At the DFT-HSE06 level, the N_O defect in a-In-Ga-O (In/Ga = 1/2) (O site, originally CN = 4 with r(O–Ga) = 1.88, 1.94, 2.03, 2.07 Å) (remark: a learned potential made the glass; not checked against measurements, and a related check on crystals missed; a single hole may be bound too weakly; one site in one model) shows a correlation energy U of -0.48 eV.

At the DFT-HSE06 level, O interstitial in amorphous In-Ga-O (In:Ga = 1:1) (at a site where it rests at charge 0 as a peroxide ion, with O bonded to Ga at 1.89 Å, In at 2.21 Å, and O bonded to In at 2.15 Å, Ga at 2.27 Å, In at 2.37 Å) (remark: a learned potential made the glass; not checked against measurements, and a related check on crystals missed; a single hole may be bound too weakly; one site in one model) shows a correlation energy U of -0.29 eV.

At the DFT-HSE06 level, a near-interface carbon interstitial in SiO₂/4H-SiC(112̄0) (2.2 Å from interface 1 in the amorphous SiO₂ layer, with 1 O and 1 Si nearest neighbors at charge +2 versus 1 O and 2 Si at charge -2) (remark: one site in one model; includes a wider rearrangement of the stack; this method missed its lab check) shows a U_eff (q = 0) of 3.22 eV.

At the DFT-r2SCAN level, a molecule of O₂ occupying an interstice of a low-density amorphous InGaZnO₄ network (mass density 5.53 g/cm³) (average over sites adjacent to voids) (remark: a learned potential made the glass; not checked against measurements, and a related check on crystals missed) shows a correlation energy U of 0.10 eV.

According to DFT-r2SCAN, the O-site N dopant in amorphous InGaZnO (In/Ga/Zn = 1/2/1) (at an O site originally bonded to Ga at 1.84 Å, Zn at 1.88 Å, Ga at 1.88 Å) (remark: a learned potential made the glass; not checked against measurements, and a related check on crystals missed; a single hole may be bound too weakly; one site in one model; may include the glass's own relaxation) has a correlation energy U of -0.31 eV.

At the HSE06 (relaxed in HSE06) level, N on O's site in amorphous In-Zn oxide (In:Zn = 5:1) (at an O site originally bonded to Zn at 1.90 Å, In at 2.09 Å, In at 2.22 Å) (remark: a learned potential made the glass; not checked against measurements, and a related check on crystals missed; one site in one model) shows a correlation energy U of 0.16 eV.

At the HISS level, near-interfacial nitrogen vacancy in the Si₄O₅N₂/Si(001) system (1.7 Å deep in the a-Si₄O₅N₂ layer measured from interface 1, bonded to 3 Si) (remark: one site in one model; a lower state of another sort isn't counted; not converged with the cell's size; the same calculation in HSE06 missed its lab check) shows a U_eff (q = 0) of -1.12 eV.

According to HISS, N on O's site in amorphous In-Zn oxide (In:Zn = 2:1) (at an O site originally bonded to In at 2.09 Å, In at 2.22 Å, In at 2.25 Å, Zn at 2.47 Å) (remark: a learned potential made the glass; not checked against measurements, and a related check on crystals missed; a single hole may be bound too weakly; one site in one model; includes a lasting rearrangement of the glass) has a correlation energy U of -1.88 eV.

According to DFT-r2SCAN, an O vacancy near the SiO₂/Si(001) interface (model 3) (5.6 Å deep in the a-SiO₂ layer measured from interface 1, bonded to 2 Si) (remark: one site in one model; not converged with the cell's size; the same calculation in HSE06 missed its lab check) has a U_eff (q = +1) of -1.71 eV.

At the DFT-HSE06 level, V_O near the a-HfO₂/a-Al₂O₃ interface (5.2 Å deep in the a-HfO₂ layer measured from interface 2, bonded to 4 Hf) (remark: one site in one model; this method missed its lab check) shows a U_eff (q = 0) of 1.12 eV and a U_eff (q = -1) of 0.31 eV.

At the TASK level, hydrogen interstitial near the heterointerface of an amorphous Hf₀.₅Zr₀.₅O₂ film on amorphous SiO₂ (site in a-Hf₀.₅Zr₀.₅O₂ at 4.5 Å from interface no. 1, bound to 1 O in the +2 state and to 1 Hf plus 1 Zr in the -2 state) (remark: one site in one model; the H stays a proton, with its electrons on the stack's own atoms; its depth differs with its charge; the same calculation in HSE06 missed its lab check) shows a U_eff (q = 0) of -2.90 eV and a U_eff (q = -1) of 2.59 eV.

At the HSE06 (relaxed in HSE06) level, the N_O defect in a-Ga-Zn-O (Ga/Zn = 1/1) (O site with d(O–Ga) = 1.83 Å and d(O–Zn) = 1.97, 2.07, 2.31 Å in the defect-free cell) (remark: a learned potential made the glass; not checked against measurements, and a related check on crystals missed; one site in one model) shows a correlation energy U of 0.24 eV.

At the HISS level, V_N near the a-Al₂O₃/a-Si₃N₄ interface (distance to interface 2 = 0.2 Å, in a-Si₃N₄, nearest neighbors 2 × Al, 2 × Si) (remark: one site in one model; the defect moves or rebonds away from this site; includes a wider rearrangement of the stack; not converged with the cell's size; the same calculation in HSE06 missed its lab check) shows a U_eff (q = +2) of -1.97 eV.

At the DD-PBE0 level, the N_O defect in a-Ga-Zn-O (Ga/Zn = 1/5) (O site with d(O–Ga) = 1.82 Å and d(O–Zn) = 1.94, 2.07, 2.11 Å in the defect-free cell) (remark: a learned potential made the glass; not checked against measurements, and a related check on crystals missed; a single hole may be bound too weakly; one site in one model; includes a lasting rearrangement of the glass) shows a correlation energy U of -0.47 eV.

At the DFT-HSE06 level, the O-site N dopant in amorphous InGaZnO (In/Ga/Zn = 2/1/2) (at an O position whose bonds measured 2.03 and 2.08 Å to Zn and 2.11 and 2.25 Å to In before the defect was created) (remark: a learned potential made the glass; not checked against measurements, and a related check on crystals missed; a single hole may be bound too weakly; one site in one model) shows a correlation energy U of -0.10 eV.

According to DD-PBE0, O_i in a-In-Ga-Zn-O (In:Ga:Zn = 3:2:1) (at a site where it rests at charge 0 as a peroxide ion, with O bonded to In at 2.13 Å, and O bonded to In at 2.26 Å, In at 2.36 Å, In at 2.37 Å) (remark: a learned potential made the glass; not checked against measurements, and a related check on crystals missed; a single hole may be bound too weakly; one site in one model) has a correlation energy U of -1.60 eV.